First-principles data

compound  symmetry  system  method  remark  result
EuPdP (europium palladium phosphide)  P6₃/mmc  -  DFT (r2SCAN)  -  DOS within ~0.4 eV of EF 2.092 states/eV per atom; spin polarization near the Fermi level 87.43 %; largest on-site spin moment 6.732 μB
CrAu8  I4/mmm  -  r2SCAN+rVV10  doubtful: it includes the strain energy of another functional's geometry  enthalpy of formation 0.0 eV/atom
Co6Ge2Si  P-62m  -  optPBE-vdW  -  enthalpy of formation -0.1 eV/atom
Zr₂N (zirconium nitride)  I4₁/amd  (001)-oriented surface, 11.9 Å film  hybrid DFT (HSE06)  -  theoretical bandgap energy 0.0 eV